{"formula": "zinc-blende InP", "sg": "F-43m, no. 216", "case": "+2.4% shear, axes [110] and [001]", "xc": "HSE06", "computed band gap [eV]": 1.31, "experimental value": "unstrained InP (F-43m): band gap 1.35 eV (300 K)"}
{"formula": "ordered Mg0.5Zn1.5Ag", "sg": "P6/mmm, no. 191", "case": "keeping the MgPd2Zn3 lattice", "xc": "HISS+SOC", "computed band gap [eV]": 0.00}
{"formula": "AgAuSc", "sg": "I4mm, no. 107", "case": "+2% strain along the [110] axis, no transverse cell relaxation", "xc": "HSE06", "computed band gap [eV]": 0.00}
{"formula": "CaCsSb", "sg": "P4/nmm, no. 129", "xc": "DD-RSH-CAM", "computed band gap [eV]": 2.46}